Simulation summary

When Ti_Cu in B2 PdCu (1 of 16 replaced) is calculated with r2SCAN, the a-axis length is 2.986 Å, the avg. dopant–NN distance (8 neighbors) is 2.574 Å and the per-atom volume change ΔV/V_0 is 0.679 %.